Task: estimate the r2SCAN+U shifted to the HSE06 gap result for NiP2O6 (C2/c).
Answer: RI (long-wavelength limit) 1.67, high-frequency dielectric constant 2.79, RI at 589 nm 1.68, double refraction at long wavelengths 0.040, optical anisotropy Δn (589 nm) 0.043 and Abbe's number 71

Q: What does r2SCAN shifted to the HSE06 gap give for Ag3ReBr2F6 (C2/m)?
A: The RI (long-wavelength limit) is 1.93, the high-frequency dielectric constant is 3.73, the RI at 589 nm is 2.14, the double refraction at long wavelengths is 0.161, the optical anisotropy Δn (589 nm) is 0.432 and the direct absorption onset at α = 1 μm⁻¹ is 1.50 eV.

Task: estimate the r2SCAN+U shifted to the HSE06 gap result for LiY2CrO6 (P21/c).
Answer: RI (long-wavelength limit) 2.41, high-frequency dielectric constant 5.79, RI at 589 nm 2.86, double refraction at long wavelengths 0.166, optical anisotropy Δn (589 nm) 0.312 and direct absorption onset at α = 1 μm⁻¹ 2.16 eV

Task: estimate the r2SCAN+rVV10 shifted to the HSE06 gap result for Tl3GeTe3 (P-1).
Answer: RI (long-wavelength limit) 3.54, high-frequency dielectric constant 12.5, RI at 589 nm 4.34, double refraction at long wavelengths 0.131, optical anisotropy Δn (589 nm) 0.709 and direct absorption onset at α = 1 μm⁻¹ 1.35 eV

Q: What does r2SCAN+U shifted to the HSE06 gap give for Rb2KCeBr6 (P21/c)?
A: The RI (long-wavelength limit) is 1.58, the high-frequency dielectric constant is 2.51, the RI at 589 nm is 1.60, the double refraction at long wavelengths is 0.004, the optical anisotropy Δn (589 nm) is 0.005 and the Abbe's number is 52.

Q: What does r2SCAN+rVV10 shifted to the HSE06 gap give for PbLu2Te4 (P2/m)?
A: The RI (long-wavelength limit) is 3.05, the high-frequency dielectric constant is 9.33, the RI at 589 nm is 3.58, the double refraction at long wavelengths is 0.086, the optical anisotropy Δn (589 nm) is 0.169 and the direct absorption onset at α = 1 μm⁻¹ is 2.35 eV.

Q: What does r2SCAN+rVV10 shifted to the HSE06 gap give for C14H16Cl2N2O6 (P-1)?
A: The RI (long-wavelength limit) is 1.78, the high-frequency dielectric constant is 3.16, the RI at 589 nm is 1.86, the double refraction at long wavelengths is 0.492, the optical anisotropy Δn (589 nm) is 0.648 and the direct absorption onset at α = 1 μm⁻¹ is 2.51 eV.

Q: What does r2SCAN+rVV10 shifted to the HSE06 gap give for C8H14ClN3O4S (P21)?
A: The RI (long-wavelength limit) is 1.71, the high-frequency dielectric constant is 2.91, the RI at 589 nm is 1.74, the double refraction at long wavelengths is 0.040, the optical anisotropy Δn (589 nm) is 0.031 and the Abbe's number is 30.

Task: estimate the r2SCAN+rVV10 shifted to the HSE06 gap result for CuH2P2O7 (C2/c).
Answer: RI (long-wavelength limit) 1.62, high-frequency dielectric constant 2.64, RI at 589 nm 1.64, double refraction at long wavelengths 0.029, optical anisotropy Δn (589 nm) 0.030 and Abbe's number 56

Task: estimate the r2SCAN+rVV10 shifted to the HSE06 gap result for HoCl2F (Immm).
Answer: RI (long-wavelength limit) 1.69, high-frequency dielectric constant 2.85, RI at 589 nm 1.71, double refraction at long wavelengths 0.161, optical anisotropy Δn (589 nm) 0.174 and Abbe's number 46

Task: estimate the r2SCAN+rVV10 shifted to the HSE06 gap result for Pb3O2I2 (Pnma).
Answer: RI (long-wavelength limit) 2.43, high-frequency dielectric constant 5.89, RI at 589 nm 2.60, double refraction at long wavelengths 0.031, optical anisotropy Δn (589 nm) 0.048 and Abbe's number 11

Q: What does r2SCAN shifted to the HSE06 gap give for CaScGaS4 (Imma)?
A: The RI (long-wavelength limit) is 2.45, the high-frequency dielectric constant is 5.98, the RI at 589 nm is 2.59, the double refraction at long wavelengths is 0.042, the optical anisotropy Δn (589 nm) is 0.059 and the direct absorption onset at α = 1 μm⁻¹ is 2.58 eV.

Q: What does r2SCAN shifted to the HSE06 gap give for BaZr(BO3)2 (R-3c)?
A: The RI (long-wavelength limit) is 1.77, the high-frequency dielectric constant is 3.13, the RI at 589 nm is 1.79, the double refraction at long wavelengths is 0.080, the optical anisotropy Δn (589 nm) is 0.084 and the Abbe's number is 50.

Q: What does r2SCAN+U shifted to the HSE06 gap give for CaAgNiF6 (C2/c)?
A: The RI (long-wavelength limit) is 1.77, the high-frequency dielectric constant is 3.13, the RI at 589 nm is 2.22, the double refraction at long wavelengths is 0.152, the optical anisotropy Δn (589 nm) is 0.124 and the direct absorption onset at α = 1 μm⁻¹ is 1.99 eV.

Task: estimate the r2SCAN shifted to the HSE06 gap result for NaSbF6 (Fm-3m).
Answer: RI (long-wavelength limit) 1.32, high-frequency dielectric constant 1.75, RI at 589 nm 1.33, Abbe's number 89, direct absorption onset at α = 1 μm⁻¹ 8.41 eV and computed onset energy in excess of the band gap Eg 0.70 eV

Q: What does r2SCAN+rVV10 shifted to the HSE06 gap give for Rb2Ag2SrBr6 (C2/m)?
A: The RI (long-wavelength limit) is 1.76, the high-frequency dielectric constant is 3.10, the RI at 589 nm is 1.80, the double refraction at long wavelengths is 0.066, the optical anisotropy Δn (589 nm) is 0.072 and the Abbe's number is 27.

Task: estimate the r2SCAN shifted to the HSE06 gap result for Ba3CeRe2N8 (P-3m1).
Answer: RI (long-wavelength limit) 2.63, high-frequency dielectric constant 6.89, RI at 589 nm 2.98, double refraction at long wavelengths 0.075, optical anisotropy Δn (589 nm) 0.010 and direct absorption onset at α = 1 μm⁻¹ 2.47 eV

Q: What does r2SCAN shifted to the HSE06 gap give for Sr6Ta2O11 (P1)?
A: The RI (long-wavelength limit) is 1.89, the high-frequency dielectric constant is 3.57, the RI at 589 nm is 1.92, the double refraction at long wavelengths is 0.018, the optical anisotropy Δn (589 nm) is 0.018 and the Abbe's number is 39.

Task: estimate the r2SCAN shifted to the HSE06 gap result for half-Heusler HfCoAs.
Answer: RI (long-wavelength limit) 3.90, high-frequency dielectric constant 15.2, RI at 589 nm 4.75, direct absorption onset at α = 1 μm⁻¹ 2.35 eV, computed onset energy in excess of the band gap Eg 0.55 eV and direct absorption onset at α = 10 μm⁻¹ 2.40 eV

Task: estimate the r2SCAN+rVV10 shifted to the HSE06 gap result for Pb2PdBr6 (P21/c).
Answer: RI (long-wavelength limit) 2.39, high-frequency dielectric constant 5.70, RI at 589 nm 2.65, double refraction at long wavelengths 0.068, optical anisotropy Δn (589 nm) 0.212 and direct absorption onset at α = 1 μm⁻¹ 2.52 eV

Task: estimate the r2SCAN shifted to the HSE06 gap result for Ca10V6O25 (P-3).
Answer: RI (long-wavelength limit) 1.93, high-frequency dielectric constant 3.74, RI at 589 nm 1.98, double refraction at long wavelengths 0.022, optical anisotropy Δn (589 nm) 0.024 and Abbe's number 29

Q: What does r2SCAN+rVV10 shifted to the HSE06 gap give for ordered Mg0.5Cd0.5Te (P3m1)?
A: The RI (long-wavelength limit) is 2.45, the high-frequency dielectric constant is 6.01, the RI at 589 nm is 2.70, the double refraction at long wavelengths is 0.008, the optical anisotropy Δn (589 nm) is 0.031 and the direct absorption onset at α = 1 μm⁻¹ is 2.27 eV.

Task: estimate the r2SCAN+rVV10 shifted to the HSE06 gap result for C34H28CaN2O8P2 (C2).
Answer: RI (long-wavelength limit) 1.74, high-frequency dielectric constant 3.03, RI at 589 nm 1.78, double refraction at long wavelengths 0.283, optical anisotropy Δn (589 nm) 0.314 and Abbe's number 25

Task: estimate the r2SCAN shifted to the HSE06 gap result for Na2Re3S6 (C2/c).
Answer: RI (long-wavelength limit) 2.85, high-frequency dielectric constant 8.13, RI at 589 nm 3.16, double refraction at long wavelengths 0.063, optical anisotropy Δn (589 nm) 0.076 and direct absorption onset at α = 1 μm⁻¹ 2.49 eV

Q: What does r2SCAN shifted to the HSE06 gap give for NbO(AsO4) (Pnma)?
A: The RI (long-wavelength limit) is 1.90, the high-frequency dielectric constant is 3.60, the RI at 589 nm is 1.95, the double refraction at long wavelengths is 0.085, the optical anisotropy Δn (589 nm) is 0.102 and the Abbe's number is 22.

Task: estimate the r2SCAN+rVV10 shifted to the HSE06 gap result for RbTl2TaCl8 (P2/m).
Answer: RI (long-wavelength limit) 2.00, high-frequency dielectric constant 4.01, RI at 589 nm 2.23, double refraction at long wavelengths 0.151, optical anisotropy Δn (589 nm) 0.407 and direct absorption onset at α = 1 μm⁻¹ 2.34 eV

Task: estimate the r2SCAN+U shifted to the HSE06 gap result for Bi17W3O34 (P1).
Answer: RI (long-wavelength limit) 2.43, high-frequency dielectric constant 5.89, RI at 589 nm 2.56, double refraction at long wavelengths 0.050, optical anisotropy Δn (589 nm) 0.092 and direct absorption onset at α = 1 μm⁻¹ 1.80 eV

Task: estimate the r2SCAN+U+rVV10 shifted to the HSE06 gap result for TiIBr2 (Amm2).
Answer: RI (long-wavelength limit) 2.16, high-frequency dielectric constant 4.67, RI at 589 nm 2.33, double refraction at long wavelengths 0.181, optical anisotropy Δn (589 nm) 0.246 and direct absorption onset at α = 1 μm⁻¹ 2.35 eV

Task: estimate the r2SCAN shifted to the HSE06 gap result for LiSrGaN2 (C2/m).
Answer: RI (long-wavelength limit) 2.28, high-frequency dielectric constant 5.18, RI at 589 nm 2.38, double refraction at long wavelengths 0.021, optical anisotropy Δn (589 nm) 0.022 and Abbe's number 16

Q: What does r2SCAN shifted to the HSE06 gap give for Cs3AlGe2O7 (C2/c)?
A: The RI (long-wavelength limit) is 1.65, the high-frequency dielectric constant is 2.71, the RI at 589 nm is 1.67, the double refraction at long wavelengths is 0.020, the optical anisotropy Δn (589 nm) is 0.021 and the Abbe's number is 52.

Task: estimate the r2SCAN+U shifted to the HSE06 gap result for V2OF5 (Pc).
Answer: RI (long-wavelength limit) 1.83, high-frequency dielectric constant 3.33, RI at 589 nm 1.93, double refraction at long wavelengths 0.306, optical anisotropy Δn (589 nm) 0.392 and Abbe's number 7.3

Task: estimate the r2SCAN+rVV10 shifted to the HSE06 gap result for Cs2Cu2HfTe4 (C222).
Answer: RI (long-wavelength limit) 2.50, high-frequency dielectric constant 6.27, RI at 589 nm 2.76, double refraction at long wavelengths 0.111, optical anisotropy Δn (589 nm) 0.160 and direct absorption onset at α = 1 μm⁻¹ 2.50 eV